Computed values

1. GaZn4SbTe4 in R3m: HSE06+D3 net spin moment 0.00 μB per atom
2. BaZrN2 in P4/nmm: DFT (r2SCAN) net spin moment 0.00 μB per atom